Computed values

Formula  Symmetry  System  Functional  Result
ZnGa2GeN4  I-42m  -  r2SCAN meta-GGA  formation energy -0.49 eV/atom
Zr₃MgLa₂Sr₂O₁₂  No. 1  (100) face  r2SCAN meta-GGA  surface energy 1.32 J/m2
BeZnSe₂  No. 122  temperature: 300, carriers: holes, doping: 19  r2SCAN meta-GGA  mobility of holes at 300 K by AMSET along the second-best axis 53 cm²/(V s); share of polar phonons in the pure crystal's scattering of holes at 300 K 95 %; rate at which polar phonons scatter holes in the pure crystal at 300 K 47.9 per ps; mobility with 10¹⁹ holes per cm³ at 300 K by AMSET 49 cm²/(V s); conductivity with 10¹⁹ holes per cm³ at 300 K by AMSET 78 S/cm; peak power factor with holes at 300 K by AMSET along the best axis 14.7 μW/(cm K²)
AuYSi  No. 194  -  r²SCAN, with independent particles  film's extinction coefficient k at 193 nm 2.22; film's refractive index n at 193 nm 1.46; thickness for an optical density of 3 at 193 nm 49 nm